Simulation summary

According to PBE+D3(BJ), SnPbO2 [P4mm, no. 99] ((001) biaxial strain, ε = -1.5%) has a volume of 18.4 Å³/atom.
At the PBEsol level, RuCoNiAl6 [P-3m1] shows a lattice constant a of 4.020 Å, a lattice constant c of 19.73 Å, a density of 4.577 g/cm³, a mean distance to the nearest neighbour of 2.439 Å, a shortest distance from Ru to its first shell of neighbours of 2.477 Å and a longest distance from Ru to its first shell of neighbours of 2.550 Å.